First-principles data

Formula, System, Method, Remark, Intensity-weighted ⟨ν̃_harm⟩ [cm^-1], "Harmonic freq. (deuterated, H → D) [cm^-1]"
α-cristobalite SiO2(101) with 4.9 single silanols per nm², "band of the Si-O stretch of OH bonded to Si (mixed with the motion of the slab's own bonds; the higher in wavenumber of 2 such; 2 modes per cell) at the reacting site after the step O-HfCl3* + H2O → O-HfCl2(OH)* + HCl (earlier: HfCl4 binds at O-H and loses Cl as HCl), 1.6 nm² cell", r2SCAN+rVV10, such values missed their lab check in r2SCAN+rVV10; the product may have lower forms, 991, 959